DFT results

r2SCAN ΔSCF on r2SCAN+rVV10 geometries run on bare Rh(111), I atom (bonded to H, and to 3 Rh of the surface) of intact adsorbed HI, coverage 1.01 per nm² (remark: not checked against measurements; at best metastable, as a reacted form is lower) finished: core-level I 3d5/2 binding-energy shift (relative to I bonded to H in gaseous HI, after adding the adsorbate-free surface's work function) = -1.59 eV, initial-state part of the I 3d5/2 shift (relative to I bonded to H in gaseous HI, after adding the adsorbate-free surface's work function) = 2.41 eV, final-state (screening) part of the I 3d5/2 shift (relative to I bonded to H in gaseous HI, after adding the adsorbate-free surface's work function) = -4.00 eV
HSE06 ΔSCF on r2SCAN+rVV10 geometries run on GaN(101̄0) (clean surface), I atom (bonded to Ga of the surface) of reacted SiH2I2 (split into H2ISi (on Ga and N) and I (on Ga)), θ = 1.01 nm⁻² (remark: not checked against measurements; other products may be lower) finished: core-level I 3d5/2 binding-energy shift (relative to I bonded to Si in gaseous SiH2I2) = -2.20 eV
HSE06 ΔSCF on r2SCAN+rVV10 geometries run on bare β-Si3N4(0001), I atom (in H2ISi; bonded to Si, and to Si of the surface) of reacted SiH2I2 (split into H2ISi (on N and Si) and I (on Si)), coverage 0.67 per nm² (remark: not checked against measurements; the surface is metastable, as it has a lower form; other products may be lower) finished: core-level I 3d5/2 binding-energy shift (relative to I bonded to Si in gaseous SiH2I2) = -0.06 eV
PBEsol ΔSCF on r2SCAN+rVV10 geometries run on adsorbate-free CoSi₂(111) cut to expose an intact Si-Co-Si sandwich layer, I atom (bonded to Ti, and to Co and Si of the surface; one of 2 alike) of intact adsorbed TiI4, θ = 0.91 nm⁻² (remark: not checked against measurements; partly dissociated, with a bond stretched by over 18%; at best metastable, as a reacted form is lower) finished: core-level I 3d5/2 binding-energy shift (relative to I bonded to Ti in gaseous titanium tetraiodide, after adding the adsorbate-free surface's work function) = -1.19 eV
PBEsol ΔSCF on r2SCAN+rVV10 geometries run on Ir(111), with a quarter layer of O in fcc hollows (2×2), I atom (bonded to Ti) of intact adsorbed TiI4, coverage 0.98 per nm² (remark: not checked against measurements; at best metastable, as a reacted form is lower; a bond of the surface opens) finished: core-level I 3d5/2 binding-energy shift (relative to I bonded to Ti in gaseous titanium tetraiodide, after adding the adsorbate-free surface's work function) = -1.94 eV